## Mg3Pt2Be3 in R-3m, element: Pt
PBEsol, harmonic results
root-mean-square displacement of Pt along one axis at 298 K by PBEsol: 0.104 Å